DFT results

HSE run on Ge3≡Ge• dangling bond near the HfO2/Ge(001) interface, 0.7 Å into the Ge from interface 2, the lower (001) face of Ge against HfO2, total charge 0, reaction: Ge-H + HF → Ge-F + H2 (remark: one path at one site in one model; an end point may not be fully relaxed; not checked against measurements) finished: energy of the final state relative to the neutral passivated site alone and HF in the gas = -0.21 eV, reaction energy from separated reactants to separated products = -0.32 eV
r2SCAN+rVV10 run on SiO2 on Si(001) (model 3), Si dangling bond (backed by three Si, a centre of the Pb family) near the interface, 0.9 Å into the Si from interface 1, total charge 0, reaction: Si-H + HF → Si-F + H2 (remark: one path at one site in one model; the products have a lower arrangement; not checked against measurements) finished: energy of the final state relative to the neutral passivated site alone and HF in the gas = -0.90 eV